DFT results

We ran r2SCAN meta-GGA on the ZnPt₂Zr(111) surface (space group Fm3̄m, cubic) and found that its work function φ is 4.7 eV. When the IrLaGe₃(100) surface (space group I4mm, tetragonal) is calculated with r2SCAN+rVV10, the work function φ is 4.2 eV. When the PdHfGe(101) surface (space group Pnma, orthorhombic) is calculated with r2SCAN+rVV10, the work function φ is 4.1 eV. When ThB6 (Pm-3m) is measured, the work function is 2.92 eV (thermionic emission). We ran r2SCAN meta-GGA on the thorium hexaboride(111) surface (space group Pm3̄m, cubic) and found that its work function φ is 3.5 eV. When the (100) surface of gamma-Nb4N3 (space group I4/mmm) is calculated with DFT (PBE), the work function φ is 3.2 eV. When the (103) surface of BaPt2Al2 (space group I4/mmm) is calculated with r2SCAN meta-GGA, the work function φ is 3.3 eV. When the CuTi₅Sb₂(321) surface (space group I4/mcm, tetragonal) is calculated with r2SCAN meta-GGA, the work function φ is 4.1 eV. When the vanadium monosulfide(001) surface (space group Pmmn, orthorhombic) is calculated with r2SCAN+rVV10, the work function φ is 4.5 eV.